Computed values

According to MACE-MPA-0 (machine-learned potential), Sr2HfAsO6 [P21/c] has an average volume per atom of 13.4 A^3/atom.
At the r2SCAN level, Sr2Sc2O5 [C2/m] shows an E_form of -3.44 eV/atom.
According to SevenNet-0 (machine-learned potential), Zr6C2N [P-31m] (remark: doubtful: the cell is unstable against strain in DFT) has a polycrystalline shear modulus in the Voigt-Reuss-Hill approximation of 50.43 GPa, a VRH Young's modulus of 135.4 GPa, a stiffness matrix element C11 of 237.9 GPa, a stiffness matrix element C12 of 96.96 GPa, a stiffness matrix element C13 of 104.3 GPa and a stiffness matrix element C33 of 202.9 GPa.
According to PBEsol, Rh6PdCu [C2/m] (+1.5% biaxial strain in the (001) plane, other dimensions held) has a near-Fermi-level density of states (DOS, window half-width ≈ 0.4 eV) of 1.407 states/eV per atom, a strain energy of 11.15 meV atom⁻¹ and a ⟨σ∥⟩ (tension positive) of 8.412 GPa.
According to optB88-vdW, SrCuNiP2 [C2] (remark: doubtful: it includes the strain energy of another functional's geometry) has an energy relative to the I-4m2 ordering of -10.24 meV atom⁻¹.
According to r2SCAN, Pb3GeSe4 [I4/mmm] (on the lattice of Pb3SnSe4) has an onset energy of strong light absorption (abs. coeff. 10/μm) of 1.419 eV, a power reflection coefficient at 589 nm of 54.75 %, an index of refraction at 589 nm of 5.732, a k (589 nm) of 2.312, an index of refraction at 193 nm of 0.772 and a k (193 nm) of 1.331.
At the LDA level, Rb2K2AuBr2Cl [P2/m] (+3.6% biaxial strain in the (001) plane) shows a strain energy of 5.826 meV atom⁻¹ and a ⟨σ∥⟩ (tension positive) of 0.749 GPa.
At the r2SCAN level, Mg2LaSbO6 [R3] shows a stiffness matrix element C13 of 69.10 GPa, a stiffness matrix element C33 of 195.9 GPa, a stiffness matrix element C44 of 61.32 GPa, a Hill-averaged Poisson ratio of 0.279, a vL (polycrystal) of 6.261 km s⁻¹ and a vt (polycrystal) of 3.466 km s⁻¹.